[LAK on r2SCAN geometries] amorphous InGaZnO4 (cooled at 270 K/ps), O atom (bonded to 3 In and 1 Zn; 2.89 Å from the defect) at an O vacancy holding one H (charge +1; as H on metal; the missing O was bonded to 2 In and 2 Zn; nearest metals In at 1.9 Å, In at 2.4 Å, Zn at 2.8 Å, Zn at 2.8 Å and Zn at 3.0 Å) (remark: such values missed their lab check; a learned potential made the glass): NQCC C_Q for ¹⁷O = -2.11 MHz
[LAK on r2SCAN geometries] amorphous In-Ga-Zn-O (In:Ga:Zn = 4:1:1), O atom (bonded to 2 In and 1 Zn; 3.02 Å from the defect) at interstitial H (charge -1; as H on metal; nearest metals In at 1.8 Å, Zn at 2.1 Å, In at 2.6 Å, Zn at 2.8 Å and In at 3.0 Å) (remark: such values missed their lab check; a learned potential made the glass; usually not the lowest form at this charge): NQCC C_Q for ¹⁷O = 4.91 MHz
[HSE06 on r2SCAN geometries] amorphous In-Ga-Zn-O (In:Ga:Zn = 2:1:1), O atom (bonded to 2 In and 2 Zn; 3.00 Å from the defect) at interstitial H (charge -1; as a hydroxyl; nearest metals Zn at 2.1 Å, Zn at 2.3 Å, Ga at 2.3 Å, In at 2.7 Å and In at 3.0 Å) (remark: such values missed their lab check; a learned potential made the glass; it may ionize in a larger cell; metals trap two of the electrons, and in HSE06 such forms are almost never as stable as charge +1): NQCC C_Q for ¹⁷O = -2.66 MHz
[DFT-r2SCAN] amorphous In-Ga-Zn oxide (In:Ga:Zn = 3:1:2), O atom (bonded to 4 In at 2.17 to 2.33 Å), defect-free, quenched sample 6 (remark: such values missed their lab check; a learned potential made the glass): NQCC C_Q for ¹⁷O = 4.22 MHz, η (EFG) = 0.36